SG4 run on HfNb₂Ga₄ in Immm finished: DOS near EF (about ±0.2 eV) = 0.265 states/eV per atom
PET-OMat-S (machine-learned potential) run on ZrZnInAl in Pmmm finished: enthalpy of formation = -0.35 eV/atom
r²SCAN+D3(BJ) run on C₁₈H₁₂N₂Se₂ in P1̄ (remark: doubtful: it relaxed to a cell whose proportions differ from the given one's by over 8%) finished: lowest Γ-point phonon frequency excluding acoustic modes (imaginary reported as negative) = 44.54 1/cm
DFT (PBEsol) run on Ba₃NbFe₂S₉ in P3̄m1, at 1 GPa finished: DOS near EF (about ±0.4 eV) = 0.554 states/eV per atom, spin polarisation near the Fermi level = -31.69 %, largest local spin magnetic moment μ_spin = 2.598 μB
DFT (r2SCAN) run on TaW₂ in Fd3̄m finished: enthalpy of formation = 0.07 eV/atom
hybrid DFT (HSE06) run on La2Y3LuO9 in P3m1, +1.6% biaxial strain in the (10-10) plane finished: unit-cell parameter c = 18.09 Å, theoretical density = 6.601 g/cm3, mean NN distance = 2.288 Å, shortest O nearest-neighbour distance = 2.214 Å, d_max from O to its first coordination shell = 3.206 Å, strain perpendicular to the (101̄0) plane = -1.924 %
DFT (r2SCAN) run on Mn₂Fe₄PtNi₅ in Pmm2 (remark: doubtful: it relaxed to a cell whose proportions differ from the given one's by over 8%) finished: enthalpy of formation = -0.17 eV/atom
hybrid DFT (HSE06) run on TaZnTl₂ in P4/mmm (remark: doubtful: it includes the strain energy of another functional's geometry) finished: enthalpy of formation = 0.56 eV/atom